Calculated properties

F_O in low-density a-InGaZnO4 (5.24 g/cm³), O site originally coordinated by two Ga at 1.86 and 1.90 Å and two Zn at 2.03 and 2.27 Å
functional: HISS
remark: a learned potential made the glass; not checked against measurements; one site in one model; one of its charges may have a lower form; the ion has left its site, so it's more like an interstitial near a neutral vacancy; includes a lasting rearrangement of the glass
transition level below conduction band (+1/-1): -0.19 eV

O interstitial in amorphous In-Ga-Zn-O (In:Ga:Zn = 3:1:1), site whose q = 0 relaxed structure is a peroxide, cation distances 2.23 Å (In) and 2.26 Å (In) for one O, 2.08 Å (In) and 2.14 Å (Ga) for the other
functional: DFT (r2SCAN)
remark: a learned potential made the glass; not checked against measurements, and a related check on crystals missed; a single hole may be bound too weakly; one site in one model; includes a lasting rearrangement of the glass
transition level below conduction band (0/-1): 0.02 eV
transition level below conduction band (-1/-2): 0.68 eV
transition level above valence band (0/-1): 1.29 eV
transition level above valence band (-1/-2): 0.63 eV

substitutional chlorine impurity (Cl_O) in an amorphous oxide of Ga and Zn in the atomic ratio 5:1, site: O, original bonds: O–Ga 1.79 Å, O–Ga 1.88 Å, O–Ga 1.91 Å
functional: HISS
remark: a learned potential made the glass; not checked against measurements; one site in one model; the ion has left its site, so it's more like an interstitial near a neutral vacancy
transition level below conduction band (+1/-1): 1.03 eV

amorphous gallium zinc oxide (Ga:Zn = 2:1 in atomic ratio) with interstitial oxygen, at a site where it rests at charge 0 as a peroxide ion, with O bonded to Ga at 1.90 Å, and O bonded to Zn at 2.05 Å, Zn at 2.08 Å, Ga at 2.19 Å
functional: hybrid DFT (HSE06)
remark: a learned potential made the glass; not checked against measurements, and a related check on crystals missed; the RPA puts such levels lower in energy; one site in one model; includes a lasting rearrangement of the glass
transition level below conduction band (0/-2): 1.28 eV